First-principles data

non-crystalline InGaZnO4, In atom (bonded to 6 O; 3.81 Å from the defect) at an O vacancy holding one H (charge -1; as H on metal; the missing O was bonded to 3 In and 1 Ga; nearest metals In at 2.1 Å, In at 2.3 Å, Ga at 2.4 Å, In at 2.6 Å and Ga at 3.7 Å) by HSE06 on r2SCAN geometries (remark: such values missed their lab check, which had only other elements; a learned potential made the glass; metals trap two of the electrons, and in HSE06 such forms are almost never as stable as charge +1) -> quadrupole coupling C_Q of ¹¹⁵In 163 MHz